derived from AMSET without the carriers' screening of phonons (r²SCAN's bands fitted to HSE06's, with spin-orbit coupling), and from the phonons' Boltzmann equation (r²SCAN+rVV10) gives beta-indium(II) selenide (space group P63/mmc) a maximum p-type thermoelectric figure of merit at 600 K (κ_L scaled from 300 K) of 0.12.